DFT results

Crystal & Space group & System & Method & Result \\
\hline
Cs3SO4H & P-43m & on the lattice of Cs3SO4F & MGGAC & average electron effective mass 0.57 m₀ \\
W3TaSSe7 & P3m1 & under uniaxial strain of -1.5% in the [11-20] direction & GFN1-xTB (tight binding) & volume 18 A^3/atom \\